formula; space group; case; method; remark; result
β-W-type Nb3In; -; -; r2SCAN meta-GGA; -; formation enthalpy -0.05 eV atom⁻¹
BaCu2O4; P4/mnc; -; r2SCAN meta-GGA; -; "mass per unit volume 4.94 g/cm3; energy above the convex hull of competing phases 57 meV/atom; E_coh 4.42 eV atom⁻¹"
(010)-oriented CuMgGaSe3 surface; Cc; -; r²SCAN+rVV10; -; surface energy γ 0.53 J m⁻²
half-Heusler ScPtSb; -; start: r²SCAN; GW (G₀W₀@r²SCAN); -; computed E_gap 0.83 eV
AlSi3C3N; P3m1; -; HSE06 hybrid DFT; -; mean atomic volume 10.3 A^3/atom
TlCu6Cd6Al5S18; Cm; -; r²SCANh; -; "computed band gap with SOC 1.25 eV; mass per unit volume 4.35 g/cm3; energy above the convex hull of competing phases 31 meV/atom"
(100)-oriented Li2ZnSe2 surface; Pmn21; -; r²SCAN+rVV10; -; surface energy γ 0.55 J m⁻²
OsC2O2I2; P-1; -; r²SCAN+rVV10; -; computed E_gap 2.43 eV
YMgTa2N5; Cmcm; -; HSE06 hybrid DFT; -; mean atomic volume 11.4 A^3/atom
PrTh3Al8; Pmmn; -; r2SCAN meta-GGA; -; formation enthalpy -0.48 eV atom⁻¹
Hf4Pb2C3; P-6m2; (0001) surface; r2SCAN meta-GGA; on the first side of (0001), next to Pb; "r²SCAN barrier height E_b for dissociative chemisorption of gaseous H2 1.62 eV; H2 dissociated-state energy with the fragments next to each other (r2SCAN meta-GGA) 1.15 eV; transition-state (TS) energy for H2 splitting at the r2SCAN level 1.62 eV"
Be2InTaN4; I-42m; -; HSE06 hybrid DFT; -; "computed E_g (direct) 4.57 eV; computed band gap with SOC 3.61 eV"
CuHg2Ga; I4/mcm; -; r2SCAN meta-GGA; -; mean atomic volume 19.9 A^3/atom
ZnInSnN3; Cc; -; HSE06 hybrid DFT; -; computed E_gap 1.06 eV
CsMgAlS3; C2221; -; r²SCAN+rVV10; -; mean atomic volume 27.9 A^3/atom
ordered ZrSe0.5S1.5; Imm2; -; r²SCAN+rVV10; -; incompressibility 46 GPa
TiMoC2; P-6m2; -; r2SCAN meta-GGA; -; mean atomic volume 10.2 A^3/atom
Sr2BeSb2; Ibam; -; r²SCAN+rVV10; -; mean atomic volume 29.7 A^3/atom
KAg23Ni7InF48; P-1; -; r²SCAN+U; -; formation enthalpy -1.64 eV atom⁻¹
LiAsTeO6; R3; -; r2SCAN meta-GGA; -; mean atomic volume 11.6 A^3/atom
(211)-oriented FeCo3Ga4 surface; Im-3m; -; r2SCAN meta-GGA; -; surface energy γ 1.79 J m⁻²
Zn4Ta2O9; P-3c1; -; r2SCAN meta-GGA; -; "shear modulus 57 GPa; Young's modulus E 155 GPa"
HfAg; Cmcm; -; r2SCAN meta-GGA; -; mean atomic volume 19.6 A^3/atom
(100)-oriented Ti3BN surface; C2/m; -; r2SCAN meta-GGA; -; surface energy γ 2.19 J m⁻²